Simulation summary

Formula & Symmetry & Case & Functional & Remark & Result \\
\hline
nickel disilicide (NiSi2) & Fm-3m, No. 225 & Pd solute, rich limits set by the pure elements or spontaneous vacancies, ignoring other compounds & PBEsol on r2SCAN geometries & the same calculation in r2SCAN missed its lab check; may not be converged with the cell's size; this route is in doubt & Ni-rich equilibrium activation enthalpy of diffusion via V_Si, with its most stable site as the zero of energy 2.03 eV; equilibrium activation energy for diffusion by the Si vacancy mechanism, relative to its most stable site (Si-rich limit) 2.70 eV \\
niobium disilicide (NbSi2) & P6_222, No. 180 & Cu solute, rich limits set by the pure elements or spontaneous vacancies, ignoring other compounds & PBEsol on r2SCAN geometries & the same calculation in r2SCAN missed its lab check & Nb-rich equilibrium activation enthalpy of diffusion via V_Si, with its most stable site as the zero of energy 2.70 eV; equilibrium activation energy for diffusion by the Si vacancy mechanism, relative to its most stable site (Si-rich limit) 3.69 eV \\